- orthorhombic NbGe in Pnma, #62: r²SCAN net moment 0.00 μB per atom
- RbH2I3O9 in P1: r²SCAN+rVV10 net moment 0.00 μB per atom
- rhombohedral BaYMg₁₇ in R3m, #160: r²SCAN net moment 0.00 μB per atom
- Ti3Al2O in P4132: r²SCAN+rVV10 net moment 0.00 μB per atom
- monoclinic OsIn₃₂As₇P₂₄ in P2, #3: r²SCAN+rVV10 (remark: the magnetic order is undecided) net moment 0.02 μB per atom
- monoclinic Rb₄HgSe₃ in Cc, #9: r²SCAN+rVV10 net moment 0.00 μB per atom
- monoclinic LiNd₂RuO₆ in P2₁/c, #14: r²SCAN (remark: 4f moments left out) net moment 0.00 μB per atom
- cubic La₃ScO₆ in Ia3̄, #206: HSE net moment 0.00 μB per atom